First-principles data

crystal  symmetry  case  theory  remark  result
amorphous indium gallium zinc oxide with an atomic ratio of In:Ga:Zn = 2:1:1  -  O atom (neighbours Ga at 1.83 Å (which has 4 O), Zn at 1.92 Å (4 O), Zn at 1.98 Å (3 O); 2.83 Å from the defect) at interstitial H (charge -1; as H on metal; nearest metals Zn at 1.6 Å, In at 2.0 Å, In at 2.4 Å, Zn at 2.8 Å and Ga at 3.7 Å)  LAK ΔSCF on r2SCAN geometries  not checked against measurements; a learned potential made the glass; usually not the lowest form at this charge; includes a lasting rearrangement of the glass; without the cell's charged background, about 0.2 eV higher per unit of positive charge  XPS chemical shift ΔE_b of the O 1s level relative to its mean in the defect-free film -0.36 eV
monoclinic HfO2  P21/c  P on O's site, charge -1, on the O site with 3 Hf at 2.04 to 2.14 Å, atom: O with 3 Hf at 2.07 to 2.16 Å and 1 O at 2.67 Å, 2.7 Å from the defect  PBEsol ΔSCF on r2SCAN geometries  such values missed their lab check  O 1s core-level shift relative to the same site in the perfect crystal -0.60 eV; ΔE_B(O 1s) relative to the perfect-crystal O site average -0.84 eV
SiO2 on (001) silicon (model 2)  -  O atom (bonded to 2 Si at 1.63 to 1.65 Å with an angle of 157°; 4.6 Å from the defect's centre; 0.5 Å into the amorphous SiO2 from the interface) at a regular Si-Si bond with added 2 F (charge 0; 1.1 Å into the Si from the interface) in a stack  PBEsol ΔSCF on HSE06 geometries  atoms' shifts narrowly missed their lab check; one small model of the interface  ΔE_B(O 1s) relative to the same atom in the defect-free system -0.07 eV; initial-state part of the defect-induced O 1s BE shift (same atom, with vs. without the defect) -0.06 eV; final-state (screening) contribution to the O 1s binding energy shift relative to the same atom in the defect-free structure -0.01 eV
amorphous In-Ga-Zn oxide (In:Ga:Zn = 3:1:2)  -  O atom (neighbours Ga at 1.81 Å (which has 4 O), In at 2.08 Å (6 O), In at 2.24 Å (5 O); 3.18 Å from the defect) at interstitial H (charge -1; as H on metal; nearest metals In at 1.7 Å, In at 3.1 Å, In at 3.3 Å, Ga at 3.6 Å and Zn at 3.7 Å)  r2SCAN ΔSCF  not checked against measurements; a learned potential made the glass; usually not the lowest form at this charge; without the cell's charged background, about 0.2 eV higher per unit of positive charge  XPS chemical shift ΔE_b of the O 1s level relative to its mean in the defect-free film -0.24 eV
low quartz (silica)  -  substitutional Zr impurity at the Si site, charge 0, atom: O with 1 Si at 1.61 Å and 1 Zr at 1.94 Å, 1.9 Å from the defect  HSE06 ΔSCF on r2SCAN geometries  such values missed their lab check  O 1s XPS chemical shift relative to the defect-free host -1.04 eV
low-density amorphous InGaZnO4 (4.75 g/cm³)  -  O atom (of a hydroxyl; neighbours Zn at 2.00 Å (which has 3 O), Zn at 2.04 Å (5 O); H at 0.968 Å; 0.97 Å from the defect) at interstitial H (charge -1; as a hydroxyl; nearest metals Zn at 2.5 Å, Zn at 2.5 Å, Zn at 3.2 Å, Ga at 3.6 Å and In at 3.6 Å)  LAK ΔSCF on r2SCAN geometries  a learned potential made the glass; metals trap two of the electrons, and in HSE06 such forms are almost never as stable as charge +1; without the cell's charged background, about 0.2 eV higher per unit of positive charge  XPS chemical shift ΔE_b of the O 1s level relative to its mean in the defect-free film 0.38 eV
slab of orthorhombic Hf0.5Zr0.5O2 between the (001) faces of two tungsten electrodes  -  O atom (bonded to 1 Hf at 1.94 Å and 1 Zr at 2.11 Å with an angle of 152°; 4.1 Å into the orthorhombic Hf0.5Zr0.5O2 from the electrode's outer plane that the polarization points away from) in a stack  PBEsol ΔSCF on r2SCAN geometries  atoms' shifts narrowly missed their lab check; one small model of the interface; the shift's zero is unsure by a few tenths of an eV  ΔBE(O 1s) vs. the o-Hf0.5Zr0.5O2 mean at 3–5.5 Å from the metal -1.22 eV; initial-state part of the O 1s shift (relative to the mean line 3 to 5.5 Å from the metal in the orthorhombic Hf0.5Zr0.5O2) -0.96 eV; final-state (screening) part of the O 1s shift (relative to the mean line 3 to 5.5 Å from the metal in the orthorhombic Hf0.5Zr0.5O2) -0.26 eV
Si(001)–Si4O5N2 interface  -  O atom (bonded to 2 Si at 1.61 to 1.63 Å with an angle of 126°; 3.3 Å from the defect's centre; 5.4 Å into the amorphous Si4O5N2 from the interface) at a Si dangling bond (backed by two N and one O) with added F (charge 0; 2.4 Å into the amorphous Si4O5N2 from the interface) in a stack  PBEsol ΔSCF on HSE06 geometries  atoms' shifts narrowly missed their lab check; one small model of the interface  O 1s chemical shift from the average binding energy in the bulk-like region of the amorphous Si4O5N2 in the absence of the defect -0.18 eV; initial-state contribution to the O 1s core-level shift relative to the mean line position inside defect-free amorphous Si4O5N2 -0.26 eV; final-state relaxation component of the oxygen 1s photoemission shift from the average line inside the amorphous Si4O5N2 before the defect is introduced 0.08 eV
a-SiO2-coated a-InGaZnO4 (model structure 2)  -  O atom (bonded to 1 Si at 1.60 Å and 1 Zn at 1.91 Å with an angle of 124°; 3.2 Å from the defect's centre; 0.1 Å into the amorphous SiO2 from the interface) at an O vacancy with added 2 F (charge 0; 1.5 Å into the amorphous InGaZnO4 from the interface) in a stack  r2SCAN ΔSCF on HSE06 geometries  atoms' shifts narrowly missed their lab check; one small model of the interface; includes a wider rearrangement of the stack; includes this model's interface dipole  O 1s chemical shift from the average binding energy in the bulk-like region of the amorphous InGaZnO4 in the absence of the defect -0.11 eV
amorphous indium gallium zinc oxide with an atomic ratio of In:Ga:Zn = 2:1:3  -  O atom (neighbours Zn at 1.87 Å (which has 3 O), In at 2.17 Å (6 O), In at 2.20 Å (5 O), In at 2.25 Å (5 O); 2.56 Å from the defect) at an O vacancy (charge +2; the missing O was bonded to 2 In, 1 Ga and 1 Zn; nearest metals In at 2.4 Å, In at 2.5 Å, Zn at 2.6 Å, Ga at 2.8 Å and Zn at 2.9 Å)  HSE06 ΔSCF on r2SCAN geometries  not checked against measurements; a learned potential made the glass; without the cell's charged background, about 0.2 eV higher per unit of positive charge  XPS chemical shift ΔE_b of the O 1s level relative to its mean in the defect-free film 0.86 eV
Si(001)–HfSiO4 interface  -  O atom (bonded to 2 Si at 1.64 Å with an angle of 143°; 4.1 Å from the defect's centre; 0.1 Å into the Si from the interface) at a Si dangling bond (backed by three Si) (charge -1; 0.2 Å into the Si from the interface) in a stack  PBEsol ΔSCF on HSE06 geometries  atoms' shifts narrowly missed their lab check; one small model of the interface; includes this model's interface dipole  O 1s chemical shift from the average binding energy in the bulk-like region of the amorphous HfSiO4 in the absence of the defect -0.66 eV; initial-state contribution to the O 1s core-level shift relative to the mean line position inside defect-free amorphous HfSiO4 -0.14 eV; final-state relaxation component of the oxygen 1s photoemission shift from the average line inside the amorphous HfSiO4 before the defect is introduced -0.52 eV
amorphous indium gallium zinc oxide with an atomic ratio of In:Ga:Zn = 5:1:6  -  O atom (neighbours Ga at 1.86 Å (which has 4 O), In at 2.12 Å (5 O), In at 2.28 Å (6 O), In at 2.47 Å (5 O); 2.33 Å from the defect) at interstitial H (charge -1; as H on metal; nearest metals In at 1.9 Å, Zn at 1.9 Å, Zn at 2.4 Å, In at 2.5 Å and Ga at 3.2 Å)  LAK ΔSCF on r2SCAN geometries  not checked against measurements; a learned potential made the glass; usually not the lowest form at this charge; without the cell's charged background, about 0.2 eV higher per unit of positive charge  XPS chemical shift ΔE_b of the O 1s level relative to its mean in the defect-free film 0.20 eV